DFT results

We ran r2SCAN meta-GGA on defect chalcopyrite CdAl2Te4 and found that its formation energy from the elements is -0.59 eV/atom.

We ran SevenNet-l3i5 (machine-learned potential) on ScCoRhSi2 [I-4m2, no. 119] and found that its formation energy from the elements is -0.90 eV/atom.

When VCo [Pm-3m, no. 221] is calculated with BLYP, the formation energy from the elements is -0.09 eV/atom.

We ran PET-MAD-S 1.6 (machine-learned potential) on Cs2K3LiF6 [C2, no. 5] and found that its formation energy from the elements is -2.89 eV/atom.

When Mg3YCu4 [P4/mmm] is calculated with DFT (PBEsol), the formation energy from the elements is -0.07 eV/atom.

We ran PBEsol+D3(BJ) on Ca2AlGeP [P21/m, no. 11] (remark: doubtful: it includes the strain energy of another functional's geometry) and found that its formation energy from the elements is -0.79 eV/atom.

When Ba2CuAl7 [P-4m2, no. 115] is calculated with DFT (PBEsol), the formation energy from the elements is -0.22 eV/atom.

We ran DFT (PBEsol) on SnPb3O6 [R3, no. 146] and found that its formation energy from the elements is -1.00 eV/atom.

We ran DFT (PBEsol) on Pd3S [Cmcm] and found that its formation energy from the elements is -0.27 eV/atom.

When PbSiS2Se2 [C2, no. 5] is calculated with SCAN+rVV10, the formation energy from the elements is -0.37 eV/atom.

When Na2TiCrS4 [P2/m] is calculated with r2SCAN meta-GGA, the formation energy from the elements is -1.43 eV/atom.

When BaCuAlSi2 [I-4m2, no. 119] is calculated with LDA+SOC (remark: doubtful: it includes the strain energy of another functional's geometry), the formation energy from the elements is -0.35 eV/atom.

When BaCaCdSe3 [Cmcm, no. 63] is calculated with DFT-LDA (remark: doubtful: it includes the strain energy of another functional's geometry), the formation energy from the elements is -1.54 eV/atom.

We ran rev-vdW-DF2 on NaAgCdGeSe4 [I-4, no. 82] (remark: doubtful: it includes the strain energy of another functional's geometry) and found that its formation energy from the elements is -0.47 eV/atom.

When TiVS3Se [Cm, no. 8] is calculated with r2SCAN+rVV10, the formation energy from the elements is -1.27 eV/atom.

When NaBiHf2O6 [R3, no. 146] is calculated with r2SCAN meta-GGA, the formation energy from the elements is -2.87 eV/atom.

We ran r2SCAN-L on Heusler MgPd2Sb and found that its formation energy from the elements is -0.53 eV/atom.

When Co5Ga [Cmmm, no. 65] is calculated with MACE-MPA-0 (machine-learned potential), the formation energy from the elements is -0.06 eV/atom.

When Ba2N2Cl [C2/c, no. 15] is calculated with BEEF-vdW, the formation energy from the elements is -1.31 eV/atom.

We ran DFT (PBEsol) on Rb5AuO2Te [P4/mmm, no. 123] and found that its formation energy from the elements is -1.05 eV/atom.

We ran PET-OMAD-S (machine-learned potential) on RbKCd2As2 [P-3m1, no. 164] and found that its formation energy from the elements is -0.38 eV/atom.

We ran DFT-LDA on LiTiRuP [F-43m, no. 216] and found that its formation energy from the elements is -0.74 eV/atom.

We ran PET-MAD-S 1.6 (machine-learned potential) on ordered Cs0.75K0.25I [Cmmm, no. 65] and found that its formation energy from the elements is -1.88 eV/atom.

When PtPdCu6 [P4/mmm] is calculated with r2SCAN+rVV10, the formation energy from the elements is -0.13 eV/atom.

When Ca3Ga2As4 [C2/c, no. 15] is calculated with rev-vdW-DF2, the formation energy from the elements is -0.86 eV/atom.

When SrCoSi [P4/nmm, no. 129] is calculated with BEEF-vdW, the formation energy from the elements is -0.43 eV/atom.

When CsGaCdBr6 [P312, no. 149] is calculated with LAK (remark: doubtful: it includes the strain energy of another functional's geometry), the formation energy from the elements is -1.36 eV/atom.

We ran SevenNet-l3i5+D3(BJ) (machine-learned potential) on paratellurite (TeO2) and found that its formation energy from the elements is -1.09 eV/atom. Experimentally, it has a formation enthalpy of -77.3 kcal/mol (298 K).

We ran DFT-LDA on Hf2Ti2Se5S3 [P1] (remark: doubtful: it includes the strain energy of another functional's geometry) and found that its formation energy from the elements is -1.44 eV/atom.

When MgHfO3 [R3c, no. 161] is calculated with DFT-LDA, the formation energy from the elements is -3.57 eV/atom.

We ran MACE-MPA-0 (machine-learned potential) on Mg3Pt6Co2Ni [C2/m] and found that its formation energy from the elements is -0.44 eV/atom.

When HfTa5C6 [P-3m1, no. 164] is calculated with DFT (PBEsol), the formation energy from the elements is -0.75 eV/atom.